Computed values

| crystal | space group | system | theory | lattice thermal conductivity along c at 300 K by the Boltzmann equation in r2SCAN [W/(m K)] |
|---|---|---|---|---|
| LaAsS | Pnma, orthorhombic | temperature: 300 | r2SCAN+rVV10 | 3.41 |
| magnesium ditantalate | R3, rhombohedral | temperature: 300 | r²SCAN | 10.77 |
| InRe3N6 | P6_322, hexagonal | temperature: 300 | r²SCAN | 6.48 |